Crystal; Symmetry; Case; experiment; Method; Remark; Result
Be3Mg2S4Se; Imm2; -; -; DFT (PBEsol); -; volume per atom 17.8 Å^3/atom
Al2CaSe2S2; P-4; -; -; PET-OMat-S (machine-learned potential); -; ΔHf -1.27 eV atom⁻¹
D03 AlFe3; -; -2.4% uniaxial strain along [111]; -; DFT-LDA; doubtful; volume per atom 10.4 Å^3/atom
Co2Cu4Al; C2/m; -3% biaxial strain in the (001) plane, other dimensions held; -; PET-OMat-S (machine-learned potential); -; "elastic strain energy 24.87 meV per atom; mean in-plane stress σ∥ (positive = tensile) -12.25 GPa"
Rh5ScSb; P4/mmm; -; -; DFT (r2SCAN); -; "calculated density 9.905 g/cm3; average nearest-neighbor distance 2.674 Å; lattice parameter along the a axis 3.947 Å; c 7.332 Å; average Rh-site bond length (first coordination sphere) 2.745 Å"
Au5Nb; Cmmm; -; -; hybrid DFT (HSE06); -; DOS within ~0.2 eV of EF 0.591 states/eV per atom
Hf4SnC2As; P-6m2; -; -; DFT (r2SCAN); -; volume per atom 16.5 Å^3/atom
GaCoU; P-62m; +0.8% biaxial strain in the (0001) plane; unstrained GaCoU (ZrNiAl type, P-62m): band gap = 0 eV (a metal, no gap); DFT (PBEsol); -; calculated energy gap 0.00 eV